Computed values

[r2SCAN meta-GGA] ZnO [P63mc], wurtzite structure, in shear on (10-10) along [0001], other stresses relaxed: ΔV/V0 at shear strain γ = 1.4% = 0.0 %, ΔV/V0 at shear strain γ = 3.5% = -0.1 %, ΔV/V0 at shear strain γ = 7% = -0.2 %, ΔV/V0 at shear strain γ = 10.5% = -0.5 %, ΔV/V0 at shear strain γ = 14% = -0.9 %, ΔV/V0 at shear strain γ = 17.5% = -1.4 %
[r2SCAN meta-GGA] Rh (rhodium) [Fm-3m, #225], [111] tensile deformation with full transverse and shear relaxation (remark: run without spin, though a magnetic state lies lower at the highest stress; past the first instability in r2SCAN): volumetric strain at a tensile strain of 10% = 6.5 %, volumetric strain at a tensile strain of 12.5% = 8.2 %, volumetric strain at a tensile strain of 15% = 9.9 %, volumetric strain at a tensile strain of 17.5% = 11.6 %, volumetric strain at a tensile strain of 20% = 13.4 %, volumetric strain at a tensile strain of 22.5% = 15.2 %
[r2SCAN meta-GGA] NiAl (nickel monoaluminide) [Pm-3m, #221], compressed along the [100] axis, cell otherwise free to relax (remark: past the first instability in r2SCAN): relative volume change at 24% compressive strain = -9.8 %, relative volume change at 26% compressive strain = -10.7 %, relative volume change at 28% compressive strain = -11.3 %, relative volume change at 30% compressive strain = -11.0 %
[r2SCAN meta-GGA] W [Im-3m], in uniaxial strain normal to (100), lateral lattice held (remark: past the first instability in r2SCAN): volumetric strain at a tensile strain of 36% = 36.0 %